First-principles data

BaCaNb2O6 (Amm2, no. 38)
functional: PBE
lattice constant a: 8.144 Å
lattice constant b: 5.736 Å
lattice constant c: 5.795 Å

Al7Te10 (R32, no. 155), zinc replacing aluminum (Zn_Al) (site 3 of 3), sublattice concentration 1/14
functional: PBEsol
lattice constant a: 14.41 Å
lattice constant c: 17.78 Å
mean distance from the doped site to its 4 nearest neighbours: 2.609 Å
change in volume per atom: -0.267 %